a lone Mo atom adsorbed on Ir(111) with both in-plane lattice constants expanded by 1.5% was studied in r²SCAN+rVV10 (remark: this method missed its lab check on metal adatoms; the program warned about an electronic state), where its Eb of the adatom relative to the free atom (negative = bound) equals -5.090 eV.
Within RPBE, a lone Ir atom adsorbed on Ru(0001) with both in-plane lattice constants expanded by 3% (remark: the same calculation in r2SCAN+rVV10 missed its lab check on metal adatoms) is found to have an Eb of the adatom relative to the free atom (negative = bound) of -5.749 eV.
Within GGA-PBEsol, a single Al adatom on Au(111) (remark: the same calculation in r2SCAN+rVV10 missed its lab check on metal adatoms) is found to have an Eb of the adatom relative to the free atom (negative = bound) of -3.686 eV.
a single Au adatom on Al(111) was studied in r²SCAN+rVV10 (remark: this method missed its lab check on metal adatoms), where its Eb of the adatom relative to the free atom (negative = bound) equals -3.699 eV.
Within r²SCAN+rVV10, a single ruthenium adatom on Co(0001) whose surface layer is a quarter Al (remark: this method missed its lab check on metal adatoms; the added element's arrangement is assumed) is found to have an Eb of the adatom relative to the free atom (negative = bound) of -4.995 eV.
Within r²SCAN+rVV10, a single ruthenium adatom on Cu(100) whose surface layer is a quarter Cr (remark: this method missed its lab check on metal adatoms; functionals disagree on its spin; the added element's arrangement is assumed) is found to have an Eb of the adatom relative to the free atom (negative = bound) of -4.396 eV.
Within rev-vdW-DF2, a Rh monomer on bare TiC(100) (remark: the same calculation in r2SCAN+rVV10 missed its lab check on metal adatoms) is found to have an Eb of the adatom relative to the free atom (negative = bound) of -4.601 eV.
an isolated W adatom on W(110) with 0.25 ML of Ta substituted into the surface layer was studied in RPBE (remark: the same calculation in r2SCAN+rVV10 missed its lab check on metal adatoms; the added element's arrangement is assumed), where its Eb of the adatom relative to the free atom (negative = bound) equals -6.515 eV.
an isolated Cu adatom on 2 ML of pseudomorphic Ta on Mo(110) was studied in RPBE (remark: the same calculation in r2SCAN+rVV10 missed its lab check on metal adatoms; the added element's arrangement is assumed), where its Eb of the adatom relative to the free atom (negative = bound) equals -3.284 eV.
a single F adatom on bare θ-TaN(0001), ending in Ta was studied in RPBE (remark: not checked against measurements), where its Eb of the adatom relative to the free atom (negative = bound) equals -5.440 eV.
Within r²SCAN+rVV10, a single Cu adatom on Ge(100)-(2×1), with one H on each dimer atom (remark: this method missed its lab check on metal adatoms; the adatom is metastable, as it's lower once it enters or rearranges the surface) is found to have an Eb of the adatom relative to the free atom (negative = bound) of -1.730 eV.
Within GGA-PBEsol, atomic Pt on single-layer graphene (isolated adatom) (remark: the same calculation in r2SCAN+rVV10 missed its lab check on metal adatoms) is found to have an Eb of the adatom relative to the free atom (negative = bound) of -2.115 eV.
Within r²SCAN+rVV10, an isolated Co adatom on Ni(111) under 1.5% biaxial compressive strain (remark: this method missed its lab check on metal adatoms) is found to have an Eb of the adatom relative to the free atom (negative = bound) of -3.644 eV.
Within r²SCAN+rVV10, a lone copper adatom on otherwise adsorbate-free β-Mo₂N(001) (remark: this method missed its lab check on metal adatoms; the slab's magnetism may be an artefact) is found to have an Eb of the adatom relative to the free atom (negative = bound) of -3.538 eV.
Within RPBE, a lone palladium adatom on Pd(111) (remark: the same calculation in r2SCAN+rVV10 missed its lab check on metal adatoms; the slab's magnetism may be an artefact) is found to have an Eb of the adatom relative to the free atom (negative = bound) of -2.254 eV.
Within GGA-PBEsol, a C monomer on bare GaN(101̄0) (remark: not checked against measurements; the adatom is metastable, as it's lower once it enters or rearranges the surface) is found to have an Eb of the adatom relative to the free atom (negative = bound) of -5.350 eV.